## MgH₂OCl₂(001) surface (space group Pnma), slab thickness = 5.6 Å
PBEsol results
calculated smallest direct gap: 4.125 eV

## MgRh₄Zn₂Ge (space group P4/mmm), Au_Zn (site 2 of 2), 1 of 8 replaced
r²SCAN+rVV10 results
substitution energy: 1.37 eV

## Ru₂Ni(001) surface (space group Cmcm), slab thickness = 4.2 Å
HSE06 results
density of states within about 0.2 eV of the Fermi level: 0.826 states/eV per atom

## Ti₄Pt₄GeSi₃ (space group R3m), neutral V_Ti (site 4 of 4), supercell of 36 atoms
r2SCAN results
calculated widest gap near the Fermi level: 0.574 eV
calculated gap between filled and empty levels: 0.000 eV

## Ni₂GaSi (space group P4/mmm), Co_Ni, 1 of 16 replaced
SOGGA results
remark: doubtful: it includes the strain energy of another functional's geometry
substitution energy: -0.06 eV

## YbNi₄P₂ (space group P4₂/mnm), neutral Ni_P, 28-atom cell, chemical potentials of the pure elements
PBEsol results
defect formation energy: 2.89 eV

## CaLaCo₄As₄ (space group P4/mmm)
vdW-DF2 results
remark: doubtful: it includes the strain energy of another functional's geometry
energy of formation: -0.42 eV per atom

## Te2As2S (space group C2/m)
rVV10 results
volume: 26.8 Å³ per atom

## damiaoite (PtIn₂), (311) face, slab thickness = 7.7 Å
LDA results
work function: 4.44 eV

## TiTa2Ru4Al (space group P4/mmm), (110) surface, 6.6 Å film
r²SCAN+SOC results
remark: doubtful: it includes the strain energy of another functional's geometry
surface energy: 2.56 J/m²

## Ca₃NSb (space group P6₃/mmc), Si_Sb, 1 of 6 replaced
r2SCAN results
substitution energy: 2.89 eV

## YCu₂AlGa (space group Fmm2)
MS0 results
volume: 16.9 Å³ per atom

## W₂Ir₉Pt (space group P4/mmm), neutral Ir_Pt, 48-atom cell, chemical potentials of the pure elements
GAM results
remark: doubtful: it includes the strain energy of another functional's geometry
defect formation energy: 0.13 eV

## CaBiO₂I(100) surface (space group I4mm), slab thickness = 9.9 Å
r2SCAN results
electron affinity: 3.43 eV

## MnAg₃Se₄ (space group I4̄2m)
r2SCAN results
density of states within about 0.2 eV of the Fermi level: 0.573 states/eV per atom
spin polarisation near the Fermi level: 53.07 %
largest spin moment on one atom: 3.431 μB

## HfMo₂N₃ (space group P6₃22)
PBEsol results
density of states within about 0.4 eV of the Fermi level: 0.403 states/eV per atom
shear modulus (Hill average): 183.1 GPa
Young's modulus (Hill average): 464.4 GPa
elastic constant C11: 493.5 GPa
elastic constant C12: 252.4 GPa
elastic constant C13: 192.4 GPa